Calculated properties

compound; symmetry; theory; volume [Å³/atom]
monoclinic Ga3Al2As4Sb; Cm, No. 8; DFT (r2SCAN); 24.0
monoclinic intermetallic Y2ZnSn; P21/m, No. 11; DFT (PBEsol); 24.9
tetragonal intermetallic Nb5Mo4; I4/mmm, No. 139; DFT (PBEsol); 16.4
orthorhombic intermetallic Ta4VPd; Amm2, No. 38; DFT (PBEsol); 16.3